[HSE06] ZnMg₄O₅ (C2/m): computed minimum direct energy gap = 5.769 eV
[HSE06+BSE] TlK₄F₅ (I4), in the unit cell of Rb₄TlF₅: exciton binding energy (lowest direct state) = 1.857 eV, lowest optically allowed excitonic transition energy = 3.972 eV, n at 589 nm including e–h interaction = 1.688
[PBEsol] Sn₇Ge₃PbSi (P3m1), under 4.5 GPa pressure: DOS near E_F (about ±0.4 eV) = 0.097 states/eV per atom
[HSE06] Ga₄InN₅ (Imm2): computed band-gap energy = 2.17 eV [expt.: In0.20Ga0.80N (alloy, P63mc): band gap = 2.4 eV (film, 298 K, n-type, corrected for Fermi energy using interpolated electron mass, resonant Raman scattering)]